First-principles data

Formula; Case; Theory; Remark; Result
amorphous oxide with a metal composition of In:Ga:Zn = 3:1:2; "In atom (bonded to 5 O; 3.66 Å from the defect) at an O vacancy holding one H (charge -1; as H on metal; the missing O was bonded to 2 In and 1 Ga; nearest metals In at 2.0 Å, In at 2.3 Å, Ga at 2.4 Å, Ga at 3.0 Å and Zn at 3.5 Å)"; r2SCAN; "not checked against measurements; a learned potential made the glass; metals trap two of the electrons, and in HSE06 such forms are almost never as stable as charge +1; without the cell's charged background, about 0.2 eV higher per unit of positive charge; with the core hole its sign may differ"; "initial-state In 1s binding-energy shift (relative to its element's mean in the defect-free film) 0.16 eV; initial-state In 1s binding-energy shift (relative to the same atom without the defect) -0.02 eV"
low-density a-InGaZnO4 (ρ = 5.53 g/cm³); "In atom (with a share of the trapped electrons; neighbours O at 2.11, 2.17, 2.21 and 2.54 Å; nearest metal Zn at 2.73 Å; 1.75 Å from the defect) at an O vacancy holding one H (charge -1; as H on metal; the missing O was bonded to 3 In and 1 Ga; nearest metals Zn at 1.4 Å, In at 1.8 Å, In at 2.3 Å, Ga at 3.0 Å and Ga at 3.5 Å)"; r2SCAN; "not checked against measurements; a learned potential made the glass; metals trap two of the electrons, and in HSE06 such forms are almost never as stable as charge +1; includes a lasting rearrangement of the glass; without the cell's charged background, about 0.2 eV higher per unit of positive charge; with the core hole its sign may differ"; "initial-state In 1s binding-energy shift (relative to its element's mean in the defect-free film) 0.30 eV; initial-state In 1s binding-energy shift (relative to the same atom without the defect) 0.41 eV"
amorphous oxide with a metal composition of In:Ga:Zn = 1:3:2; "In atom (bonded to 5 O; 2.60 Å from the defect) at interstitial H (charge -1; as a hydroxyl; nearest metals Ga at 2.4 Å, Ga at 2.4 Å, In at 2.6 Å, In at 2.6 Å and Ga at 3.0 Å)"; r2SCAN; "not checked against measurements; a learned potential made the glass; it may ionize in a larger cell; metals trap two of the electrons, and in HSE06 such forms are almost never as stable as charge +1; without the cell's charged background, about 0.2 eV higher per unit of positive charge; with the core hole its sign may differ"; "initial-state In 1s binding-energy shift (relative to its element's mean in the defect-free film) 0.18 eV; initial-state In 1s binding-energy shift (relative to the same atom without the defect) -0.01 eV"
amorphous In-Zn oxide (In:Zn = 1:2); "In atom (bonded to 5 O; 3.45 Å from the defect) at interstitial H (charge -1; as H on metal; nearest metals Zn at 1.6 Å, Zn at 1.8 Å, Zn at 2.3 Å, Zn at 3.1 Å and In at 3.3 Å)"; r2SCAN; "not checked against measurements; a learned potential made the glass; usually not the lowest form at this charge; includes a lasting rearrangement of the glass; without the cell's charged background, about 0.2 eV higher per unit of positive charge; with the core hole its sign may differ"; "initial-state In 1s binding-energy shift (relative to its element's mean in the defect-free film) -0.03 eV; initial-state In 1s binding-energy shift (relative to the same atom without the defect) -0.22 eV"
amorphous oxide with a metal composition of In:Ga:Zn = 2:1:1; "In atom (bonded to 6 O; 3.12 Å from the defect) at interstitial H (charge -1; as a hydroxyl; nearest metals In at 2.8 Å, In at 2.8 Å, In at 2.9 Å, In at 3.0 Å and In at 3.1 Å)"; r2SCAN; "not checked against measurements; a learned potential made the glass; it may ionize in a larger cell; metals trap two of the electrons, and in HSE06 such forms are almost never as stable as charge +1; includes a lasting rearrangement of the glass; without the cell's charged background, about 0.2 eV higher per unit of positive charge; with the core hole its sign may differ"; "initial-state In 1s binding-energy shift (relative to its element's mean in the defect-free film) -0.19 eV; initial-state In 1s binding-energy shift (relative to the same atom without the defect) 0.07 eV"
amorphous oxide with a metal composition of In:Ga:Zn = 1:1:2; "In atom (bonded to 6 O; 3.74 Å from the defect) at an O vacancy holding two H (charge 0; as two H on metals; the missing O was bonded to 1 In, 1 Ga and 2 Zn; nearest metals In at 1.9 Å, Zn at 2.4 Å, Zn at 2.4 Å, Ga at 2.7 Å and Zn at 3.4 Å)"; r2SCAN; "not checked against measurements; a learned potential made the glass; includes a lasting rearrangement of the glass; with the core hole its sign may differ"; "initial-state In 1s binding-energy shift (relative to its element's mean in the defect-free film) 0.06 eV; initial-state In 1s binding-energy shift (relative to the same atom without the defect) 0.03 eV"
amorphous oxide with a metal composition of In:Ga:Zn = 3:1:1; "In atom (bonded to 6 O; 2.73 Å from the defect) at interstitial H (charge +1; as a hydroxyl; nearest metals In at 2.6 Å, In at 2.7 Å, Zn at 2.9 Å, In at 2.9 Å and In at 3.1 Å)"; r2SCAN; "not checked against measurements; a learned potential made the glass; without the cell's charged background, about 0.2 eV higher per unit of positive charge; with the core hole its sign may differ"; "initial-state In 1s binding-energy shift (relative to its element's mean in the defect-free film) 0.11 eV; initial-state In 1s binding-energy shift (relative to the same atom without the defect) -0.06 eV"
amorphous In-Ga-Zn oxide (In:Ga:Zn = 5:1:3); "In atom (bonded to 6 O; 3.20 Å from the defect) at an O vacancy holding one H (charge +1; as H on metal; the missing O was bonded to 2 In, 1 Ga and 1 Zn; nearest metals Ga at 2.0 Å, In at 2.3 Å, In at 2.5 Å, Zn at 2.5 Å and In at 3.4 Å)"; r2SCAN; "not checked against measurements; a learned potential made the glass; without the cell's charged background, about 0.2 eV higher per unit of positive charge; with the core hole its sign may differ"; "initial-state In 1s binding-energy shift (relative to its element's mean in the defect-free film) 0.07 eV; initial-state In 1s binding-energy shift (relative to the same atom without the defect) 0.21 eV"
amorphous oxide with a metal composition of In:Ga:Zn = 2:2:1; "In atom (neighbours O at 2.11, 2.13, 2.21, 2.22, 2.39 and 2.40 Å; nearest metal Ga at 3.10 Å), quenched, defect-free, sample ID 3"; r2SCAN; "not checked against measurements; a learned potential made the glass"; initial-state In 1s binding-energy shift (relative to its element's mean in the defect-free film) 0.25 eV
amorphous oxide with a metal composition of In:Ga:Zn = 2:1:3; "In atom (bonded to 5 O; to 6 O without the defect; 3.70 Å from the defect) at interstitial H (charge +1; as a hydroxyl; nearest metals Zn at 2.3 Å, Zn at 2.4 Å, Ga at 2.5 Å, In at 2.9 Å and In at 2.9 Å)"; r2SCAN; "not checked against measurements; a learned potential made the glass; without the cell's charged background, about 0.2 eV higher per unit of positive charge; with the core hole its sign may differ"; "initial-state In 1s binding-energy shift (relative to its element's mean in the defect-free film) 0.16 eV; initial-state In 1s binding-energy shift (relative to the same atom without the defect) 0.09 eV"
amorphous In-Ga-Zn oxide (In:Ga:Zn = 4:2:3); "In atom (bonded to 5 O; 3.75 Å from the defect) at an O vacancy (charge 0; the missing O was bonded to 2 In and 2 Ga; nearest metals Ga at 1.5 Å, Ga at 1.9 Å, In at 2.4 Å, In at 2.5 Å and Zn at 3.5 Å)"; r2SCAN; "not checked against measurements; a learned potential made the glass; it may ionize in a larger cell; with the core hole its sign may differ"; "initial-state In 1s binding-energy shift (relative to its element's mean in the defect-free film) -0.23 eV; initial-state In 1s binding-energy shift (relative to the same atom without the defect) -0.12 eV"
amorphous oxide with a metal composition of In:Ga:Zn = 4:1:1; "In atom (bonded to 6 O; 3.88 Å from the defect) at an O vacancy holding two H (charge 0; as two H on metals; the missing O was bonded to 2 In, 1 Ga and 1 Zn; nearest metals Ga at 2.0 Å, In at 2.4 Å, Zn at 2.4 Å, In at 2.5 Å and In at 3.2 Å)"; r2SCAN; "not checked against measurements; a learned potential made the glass; with the core hole its sign may differ"; "initial-state In 1s binding-energy shift (relative to its element's mean in the defect-free film) -0.14 eV; initial-state In 1s binding-energy shift (relative to the same atom without the defect) -0.06 eV"
amorphous oxide with a metal composition of In:Ga:Zn = 2:1:2; "In atom (with a share of the trapped electrons; neighbours O at 2.16, 2.18, 2.32 and 2.36 Å; nearest metal In at 2.90 Å; 5.51 Å from the defect) at interstitial H (charge -1; as a hydroxyl; nearest metals In at 2.6 Å, In at 2.6 Å, Zn at 2.7 Å, Zn at 2.8 Å and Zn at 3.0 Å)"; r2SCAN; "not checked against measurements; a learned potential made the glass; it may ionize in a larger cell; metals trap two of the electrons, and in HSE06 such forms are almost never as stable as charge +1; includes a lasting rearrangement of the glass; without the cell's charged background, about 0.2 eV higher per unit of positive charge; with the core hole its sign may differ"; "initial-state In 1s binding-energy shift (relative to its element's mean in the defect-free film) 0.32 eV; initial-state In 1s binding-energy shift (relative to the same atom without the defect) -0.10 eV"
amorphous oxide with a metal composition of In:Ga:Zn = 5:1:6; "In atom (bonded to 6 O; 3.01 Å from the defect) at interstitial H (charge +1; as a hydroxyl; nearest metals Zn at 2.3 Å, In at 2.4 Å, In at 2.5 Å, Zn at 2.6 Å and In at 3.0 Å)"; r2SCAN; "not checked against measurements; a learned potential made the glass; without the cell's charged background, about 0.2 eV higher per unit of positive charge; with the core hole its sign may differ"; "initial-state In 1s binding-energy shift (relative to its element's mean in the defect-free film) 0.00 eV; initial-state In 1s binding-energy shift (relative to the same atom without the defect) 0.05 eV"
amorphous In-Zn oxide (In:Zn = 1:3); "In atom (bonded to 5 O; 3.32 Å from the defect) at interstitial H (charge +1; as a hydroxyl; nearest metals Zn at 2.5 Å, Zn at 2.5 Å, Zn at 2.6 Å, Zn at 2.6 Å and Zn at 2.6 Å)"; r2SCAN; "not checked against measurements; a learned potential made the glass; includes a lasting rearrangement of the glass; without the cell's charged background, about 0.2 eV higher per unit of positive charge; with the core hole its sign may differ"; "initial-state In 1s binding-energy shift (relative to its element's mean in the defect-free film) 0.26 eV; initial-state In 1s binding-energy shift (relative to the same atom without the defect) 0.03 eV"
amorphous oxide with a metal composition of In:Ga:Zn = 1:2:1; "In atom (bonded to 5 O; to 6 O without the defect; 2.39 Å from the defect) at an O vacancy (charge +2; the missing O was bonded to 1 In and 2 Ga; nearest metals Ga at 2.1 Å, In at 2.4 Å, Ga at 2.5 Å, Ga at 3.2 Å and Ga at 3.4 Å)"; r2SCAN; "not checked against measurements; a learned potential made the glass; without the cell's charged background, about 0.2 eV higher per unit of positive charge; with the core hole its sign may differ"; "initial-state In 1s binding-energy shift (relative to its element's mean in the defect-free film) 0.30 eV; initial-state In 1s binding-energy shift (relative to the same atom without the defect) 0.39 eV"
amorphous In2O3; "In atom (bonded to 4 O and 1 H; to 4 O without the defect; 2.20 Å from the defect) at an O vacancy holding one H (charge +1; as H on metal; the missing O was bonded to 3 In; nearest metals In at 2.2 Å, In at 2.2 Å, In at 2.3 Å, In at 3.8 Å and In at 3.8 Å)"; r2SCAN; "not checked against measurements; a learned potential made the glass; without the cell's charged background, about 0.2 eV higher per unit of positive charge; with the core hole its sign may differ"; "initial-state In 1s binding-energy shift (relative to its element's mean in the defect-free film) 0.42 eV; initial-state In 1s binding-energy shift (relative to the same atom without the defect) 0.30 eV"
amorphous In-Ga-Zn oxide (In:Ga:Zn = 10:1:1); "In atom (bonded to 5 O; 3.11 Å from the defect) at interstitial H (charge -1; as H on metal; nearest metals In at 1.9 Å, In at 2.0 Å, Ga at 2.8 Å, Ga at 3.0 Å and In at 3.1 Å)"; r2SCAN; "not checked against measurements; a learned potential made the glass; usually not the lowest form at this charge; without the cell's charged background, about 0.2 eV higher per unit of positive charge; with the core hole its sign may differ"; "initial-state In 1s binding-energy shift (relative to its element's mean in the defect-free film) 0.23 eV; initial-state In 1s binding-energy shift (relative to the same atom without the defect) 0.00 eV"
In-Zn-O in the amorphous phase (In:Zn at. ratio 5:1); "In atom (bonded to 6 O; 2.61 Å from the defect) at interstitial H (charge +1; as a hydroxyl; nearest metals In at 2.4 Å, Zn at 2.5 Å, In at 2.6 Å, Zn at 2.9 Å and In at 3.2 Å)"; r2SCAN; "not checked against measurements; a learned potential made the glass; without the cell's charged background, about 0.2 eV higher per unit of positive charge; with the core hole its sign may differ"; "initial-state In 1s binding-energy shift (relative to its element's mean in the defect-free film) 0.21 eV; initial-state In 1s binding-energy shift (relative to the same atom without the defect) 0.11 eV"
In-Ga-O in the amorphous phase (In:Ga at. ratio 3:1); "In atom (bonded to 5 O and 1 H; to 5 O without the defect; 2.01 Å from the defect) at an O vacancy holding one H (charge -1; as H on metal; the missing O was bonded to 3 In and 1 Ga; nearest metals In at 2.0 Å, Ga at 2.1 Å, In at 2.5 Å, In at 3.3 Å and In at 3.6 Å)"; r2SCAN; "not checked against measurements; a learned potential made the glass; it may ionize in a larger cell; metals trap two of the electrons, and in HSE06 such forms are almost never as stable as charge +1; includes a lasting rearrangement of the glass; without the cell's charged background, about 0.2 eV higher per unit of positive charge; with the core hole its sign may differ"; "initial-state In 1s binding-energy shift (relative to its element's mean in the defect-free film) 0.28 eV; initial-state In 1s binding-energy shift (relative to the same atom without the defect) 0.34 eV"
In-Zn-O in the amorphous phase (In:Zn at. ratio 1:1); "In atom (neighbours O at 2.08, 2.09, 2.11, 2.13 and 2.16 Å; nearest metal Zn at 3.12 Å; 2.65 Å from the defect) at interstitial H (charge +1; as a hydroxyl; nearest metals Zn at 2.4 Å, In at 2.5 Å, Zn at 2.6 Å, In at 2.7 Å and Zn at 2.7 Å)"; r2SCAN; "not checked against measurements; a learned potential made the glass; includes a lasting rearrangement of the glass; without the cell's charged background, about 0.2 eV higher per unit of positive charge; with the core hole its sign may differ"; "initial-state In 1s binding-energy shift (relative to its element's mean in the defect-free film) 0.06 eV; initial-state In 1s binding-energy shift (relative to the same atom without the defect) 0.30 eV"
amorphous In-Ga oxide (In:Ga = 2:1); "In atom (bonded to 4 O and 1 H; to 6 O without the defect; 2.01 Å from the defect) at an O vacancy holding one H (charge +1; as H on metal; the missing O was bonded to 1 In and 2 Ga; nearest metals Ga at 2.1 Å, Ga at 2.5 Å, In at 3.1 Å, Ga at 3.2 Å and Ga at 3.6 Å)"; r2SCAN; "not checked against measurements; a learned potential made the glass; without the cell's charged background, about 0.2 eV higher per unit of positive charge; with the core hole its sign may differ"; "initial-state In 1s binding-energy shift (relative to its element's mean in the defect-free film) 0.34 eV; initial-state In 1s binding-energy shift (relative to the same atom without the defect) 0.44 eV"
amorphous oxide with a metal composition of In:Ga:Zn = 1:4:1; "In atom (bonded to 5 O; 3.10 Å from the defect) at interstitial H (charge +1; as a hydroxyl; nearest metals Ga at 2.5 Å, In at 2.7 Å, Ga at 2.8 Å, In at 3.1 Å and Ga at 3.2 Å)"; r2SCAN; "not checked against measurements; a learned potential made the glass; without the cell's charged background, about 0.2 eV higher per unit of positive charge; with the core hole its sign may differ"; "initial-state In 1s binding-energy shift (relative to its element's mean in the defect-free film) -0.24 eV; initial-state In 1s binding-energy shift (relative to the same atom without the defect) 0.02 eV"